DFT results

HSE06 on r2SCAN geometries predicts that an O atom (neighbours Ga at 1.85 Å (which has 4 O), Zn at 1.89 Å (3 O), Zn at 1.98 Å (4 O); 3.93 Å from the defect) at an O vacancy (charge +2; the missing O was bonded to 2 Ga and 1 Zn; nearest metals Zn at 1.8 Å, Ga at 2.2 Å, Ga at 2.3 Å, Zn at 2.9 Å and Zn at 3.4 Å) in amorphous-phase InGaZnO₄ (remark: such values missed their lab check; a learned potential made the glass) has a nuclear quadrupole coupling constant C_Q of ¹⁷O of 5.39 MHz and an electric-field-gradient (EFG) asymmetry η of 0.26.